compound  space group  case  method  result  observed
ZnBe2Te3  P61  -  r²SCAN+rVV10  theoretical E_gap 2.35 eV  -
Mg9Ir2Te59O130  P1  -  r2SCAN  crystal density 5.91 g/cc; energy relative to competing phases 17 meV per atom; cohesion energy 3.90 eV per atom  -
NiIr2O6  P321  -  r2SCAN  theoretical E_gap 0.00 eV  -
Th7Co4Ge3Si6  P-6  -  r2SCAN  shear modulus of elasticity 58 GPa; tensile modulus 151 GPa  -
Ca3MgHfSi3O12  Ia-3  -  r²SCAN+U, at the ground state's structure  estimated energy of the trivalent cerium 5d state below the bottom of the conduction band 1.07 eV  -
MgSbTe2I  P321  -  rev-vdW-DF2  atomic volume 33.5 Å³/atom  -
LiCoP  Pnma  -  r2SCAN  shear modulus of elasticity 70 GPa; tensile modulus 177 GPa  -
Li2CdGeO4  Pc  interstitial H  the study of a defect in DD-RSH-CAM (with r²SCAN's lattice and size correction)  interstitial H donor level below the CBM (DD-RSH-CAM) 0.70 eV; EA − E_VBM of the defect (DD-RSH-CAM) 5.57 eV; deepest defect level from the nearest band edge (DD-RSH-CAM) 0.70 eV; DD-RSH-CAM formation energy of H_i⁺ at the VBM referenced to H2 gas -3.61 eV  -
La3AgSiSe7  P63  -  r²SCAN+rVV10  smallest principal effective mass of holes 1.19 m₀; largest principal effective mass of holes 3.65 m₀; depth of the highest opposite-spin valence state below the valence band maximum 0.00 eV; VB1–VB2 splitting at the VBM 0.19 eV  -
cesium nitrate(10-14) surface  R-3c  -  r²SCAN+rVV10  valence band maximum below the vacuum level 5.53 eV  -
pyrochlore lanthanum hafnate  Fd-3m  -  HSE06  theoretical minimum direct energy gap 5.96 eV; crystal density 7.95 g/cc; energy relative to competing phases -66 meV per atom  density = 7.84 g/cm³ (pyrochlore)
Ca2LaYGa2O8  Pmc21  -  HSE06  theoretical minimum direct energy gap 5.29 eV  -